benzaldehyde adsorbed on amorphous SiO2 with 4.1 Si-CH3 per nm², adsorbed without dissociation, 0.69/nm² by HSE06-D3//r2SCAN+rVV10 (remark: not checked against measurements; one small patch, and a learned potential made the glass; at best metastable, as a reacted form is lower in r2SCAN+rVV10) -> binding energy to the surface (negative if bound) -0.80 eV
Ru(acac)3 adsorbed on amorphous Al2O3 with 7.2 OH per nm², adsorbed without dissociation, 0.45/nm² by r2SCAN+rVV10 (remark: not checked against measurements; partly dissociated, with a bond stretched by over 18%; one small patch, and a learned potential made the glass; the surface is metastable, as it has a lower form; a bond of the surface opens) -> binding energy to the surface (negative if bound) -1.99 eV
adsorbed CH3 on an unsupported MoS2 monolayer, adsorbed without dissociation, 0.72/nm² by HSE06-D3//r2SCAN+rVV10 (remark: not checked against measurements; the gap nearly closes, so it's sensitive to the cell and method) -> binding energy to the surface (negative if bound) -0.57 eV
Ta(NMe2)5 adsorbed on Si(100)-(2×1), with one Cl on each dimer atom, coverage 0.85 per nm², intact by r2SCAN+rVV10 (remark: not checked against measurements; the gap nearly closes, so it's sensitive to the cell and method) -> binding energy to the surface (negative if bound) -0.71 eV
atomic H adsorbed on Mo(110), with half a layer of O in threefold hollows (2×1), coverage 0.89 per nm² by vdW-DF2 (remark: not checked against measurements) -> binding energy to the surface (negative if bound) -2.60 eV, Ead referenced to 0.5 H2 -0.15 eV
atomic H adsorbed on β-Si3N4(0001) with 6.0 F and 6.0 NH per nm², coverage of 0.67 nm⁻² by HSE06-D3//r2SCAN+rVV10 (remark: not checked against measurements) -> binding energy to the surface (negative if bound) -0.04 eV, Ead referenced to 0.5 H2 2.22 eV
AlH2Br on the mixed aluminum/scandium-terminated Al3Sc (111) surface by optB88-vdW//rev-vdW-DF2 (remark: the same calculation in rev-vdW-DF2 missed its lab check; some starts fell apart, so it may be short-lived) -> ΔE_ads (negative for stable adsorption) -1.74 eV, formation energy relative to Al(s), HBr(g) and H2(g) -2.12 eV
HNMe2 adsorbed on Ru(0001), with a quarter layer of O in hcp hollows (2×2), coverage 0.99 per nm², intact by r2SCAN+rVV10 (remark: not checked against measurements) -> binding energy to the surface (negative if bound) -1.67 eV